Calculated properties

Calculations on the band of the Si-N stretch of NH bonded to two Si (mixed with the Si-N stretch of NH2 bonded to Si; one mode per cell) at the reacting site after the step N-H* + Hf(NMe2)4 → N-Hf(NMe2)3* + HNMe2 on amorphous Si3N4 with 4.3 NH2/nm² and 4.3 NH/nm² (supercell cross-section 1.2 nm²) with DFT-PBEsol (remark: such values missed their lab check in r2SCAN+rVV10; one small patch, and a learned potential made the glass; the product may have lower forms) yield a harmonic vibrational frequency of 857 cm^-1.
Calculations on cubic SrTiO3 (Pm-3m) doped with Hf on 12.5% of the Ti sites (2.1×10²¹ cm⁻³) (without spin-orbit coupling, periodic arrangement of neutral dopant atoms, undoped bulk r2SCAN cell dimensions) with HSE06 on r²SCAN geometries (remark: not checked against measurements; forms that distort the whole host were lower) yield a ΔEV on doping (host-core aligned) of -0.052 eV, a retained spectral weight at the valence band maximum (VBM) of 100 %, a Hf character at the top of the valence band of 0.0 %, a host-core-aligned shift of the conduction band minimum (CBM) with doping of 0.065 eV, a Bloch character retained by the conduction band edge of 74 % and a Hf contribution to the conduction band minimum of 0.7 %.